{"compound": "LaAlSe2", "space_group": "Cm", "method": "evGW0@r²SCAN", "computed band gap [eV]": 1.24}
{"compound": "InGaB2As4", "space_group": "P1", "system": "-0.75% biaxial strain in the (001) plane", "method": "DFT-PBEsol", "volume [Å³ per atom]": 18.8}